Calculated properties

crystal; symmetry; system; functional; remark; binding energy of interstitial boron to the vacancy excluding ZPE (positive for attraction) [eV]; trapping energy of interstitial boron at the vacancy (positive if trapping is favourable, including r2SCAN zero-point energy) [eV]
titanium monosilicide; Pnma; V_Ti–B complex, B coordination: 3 Si + 6 Ti, off-lattice host Si; r2SCAN+rVV10 on rescaled r2SCAN geometries; not checked against measurements; 1.20; 1.22
tungsten disilicide; I4/mmm; V_Si–B complex, 5 Si and 5 W around the boron atom; PBEsol on rescaled r2SCAN geometries; not checked against measurements; 3.45; 3.51